| formula | symmetry | theory | bulk modulus [GPa] | measured |
|---|---|---|---|---|
| MnGe2O6 | P4_2/mnm | r²SCAN | 253 | - |
| CdIn2Se2S2 | F-43m | r²SCAN | 66 | - |
| Cu2PoO4 | I4_1/a | r2SCAN+U | 179 | - |
| rock-salt indium arsenide | - | r²SCAN | 72 | bulk modulus 40.6 GPa (rock-salt, high-pressure phase, extrapolated to zero pressure, EDXD) |
| Er4RuOs | C2/c | r²SCAN | 75 | - |
| LaBiGeO6 | P312 | r2SCAN+rVV10 | 143 | - |
| wurtz-stannite Li2CdSnS4 | - | r²SCAN | 39 | - |
| PbBiInSn6Te9 | P3 | r²SCAN | 29 | - |
| HfTi2PbC2 | P6_3/mmc | r²SCAN | 156 | - |
| AgBe4SbO7 | P6_3mc | r²SCAN | 206 | - |
| Ti5H4S2 | I4/mmm | GGA-PBEsol | 107 | - |
| Mg11Hf11TiAgB48 | P6/mmm | GGA-PBEsol | 188 | - |
| Hf2B2O7 | Pnma | r²SCAN | 213 | - |
| CuZn7Co15ThS32 | R3m | r²SCAN | 111 | - |
| BaW4N5 | P4/mmm | r2SCAN+rVV10 | 202 | - |
| Ge4Se7F2 | C222_1 | r2SCAN+rVV10 | 18 | - |